formula, space group, method, atomic volume [Å³ per atom]
Na3V4B10F2, R-3m, r²SCAN, 9
K6Si2H5S4F, P21, HSE, 23
LuSbBr3, P-3, vdW-DF3-opt2, 33
Hg26SiCS26, R3m, HSEsol, 24
BaSc3Os2Ge, P4/nmm, r²SCAN, 22
Nb6SnSe, Pmma, r²SCAN, 19
Ga2Al2GeSb2Te, P21212, r²SCAN+rVV10, 28
Ir2Si3S3, R-3, r²SCAN, 17